B2 MgLa [Pm-3m] | r2SCAN meta-GGA | plasma frequency: 3.63 eV | rms Fermi velocity: 3.80 ×10⁵ m/s | resistivity times mean free path: 15.9 ×10⁻¹⁶ Ω m²
AlFe2MnC [C2/m] | r2SCAN meta-GGA | plasma frequency: 2.58 eV | rms Fermi velocity: 3.07 ×10⁵ m/s | resistivity times mean free path: 23.4 ×10⁻¹⁶ Ω m² | lowest plasma frequency: 2.32 eV | highest plasma frequency: 2.91 eV | resistivity times mean free path along best axis: 18.1 ×10⁻¹⁶ Ω m²
La2RhZn7 [P-4m2] | r2SCAN meta-GGA | plasma frequency: 4.31 eV | rms Fermi velocity: 4.90 ×10⁵ m/s | resistivity times mean free path: 13.5 ×10⁻¹⁶ Ω m² | lowest plasma frequency: 3.27 eV | highest plasma frequency: 4.75 eV | resistivity times mean free path along best axis: 11.2 ×10⁻¹⁶ Ω m²
In3PtPd2Mg3 [P-62m] | r2SCAN meta-GGA | plasma frequency: 5.01 eV | rms Fermi velocity: 7.62 ×10⁵ m/s | resistivity times mean free path: 16.3 ×10⁻¹⁶ Ω m² | lowest plasma frequency: 4.97 eV | highest plasma frequency: 5.03 eV | resistivity times mean free path along best axis: 15.1 ×10⁻¹⁶ Ω m²
CrAlAsO6 [P-31c] | r²SCAN+U | plasma frequency: 1.65 eV | rms Fermi velocity: 2.10 ×10⁵ m/s | resistivity times mean free path: 41.2 ×10⁻¹⁶ Ω m² | lowest plasma frequency: 1.20 eV | highest plasma frequency: 2.30 eV | resistivity times mean free path along best axis: 23.6 ×10⁻¹⁶ Ω m²
ZrMn4P2 [P42/mnm] | r2SCAN meta-GGA | plasma frequency: 2.08 eV | rms Fermi velocity: 1.86 ×10⁵ m/s | resistivity times mean free path: 23.7 ×10⁻¹⁶ Ω m² | lowest plasma frequency: 1.90 eV | highest plasma frequency: 2.16 eV | resistivity times mean free path along best axis: 21.8 ×10⁻¹⁶ Ω m²
NiPSe [P21/c] | r2SCAN meta-GGA | plasma frequency: 2.53 eV | rms Fermi velocity: 2.73 ×10⁵ m/s | resistivity times mean free path: 22.9 ×10⁻¹⁶ Ω m² | lowest plasma frequency: 2.18 eV | highest plasma frequency: 2.90 eV | resistivity times mean free path along best axis: 18.5 ×10⁻¹⁶ Ω m²
CaNi6Cu6 [Immm] | r2SCAN meta-GGA | plasma frequency: 3.95 eV | rms Fermi velocity: 3.43 ×10⁵ m/s | resistivity times mean free path: 11.5 ×10⁻¹⁶ Ω m² | lowest plasma frequency: 3.29 eV | highest plasma frequency: 4.31 eV | resistivity times mean free path along best axis: 9.71 ×10⁻¹⁶ Ω m²
BaCu [P63/mmc] | r²SCAN+rVV10 | plasma frequency: 2.74 eV | rms Fermi velocity: 4.49 ×10⁵ m/s | resistivity times mean free path: 32.1 ×10⁻¹⁶ Ω m² | lowest plasma frequency: 2.52 eV | highest plasma frequency: 2.84 eV | resistivity times mean free path along best axis: 30.1 ×10⁻¹⁶ Ω m²
W4TiB6 [Cmmm] | r2SCAN meta-GGA | plasma frequency: 5.44 eV | rms Fermi velocity: 5.79 ×10⁵ m/s | resistivity times mean free path: 10.4 ×10⁻¹⁶ Ω m² | lowest plasma frequency: 4.65 eV | highest plasma frequency: 5.84 eV | resistivity times mean free path along best axis: 8.76 ×10⁻¹⁶ Ω m²
Sc2RhZn [Pmma] | r2SCAN meta-GGA | plasma frequency: 4.10 eV | rms Fermi velocity: 4.63 ×10⁵ m/s | resistivity times mean free path: 14.5 ×10⁻¹⁶ Ω m² | lowest plasma frequency: 3.14 eV | highest plasma frequency: 5.05 eV | resistivity times mean free path along best axis: 10.5 ×10⁻¹⁶ Ω m²
PdRuLa2N [P4/mmm] | r2SCAN meta-GGA | plasma frequency: 4.46 eV | rms Fermi velocity: 6.52 ×10⁵ m/s | resistivity times mean free path: 16.6 ×10⁻¹⁶ Ω m² | lowest plasma frequency: 3.48 eV | highest plasma frequency: 5.96 eV | resistivity times mean free path along best axis: 9.83 ×10⁻¹⁶ Ω m²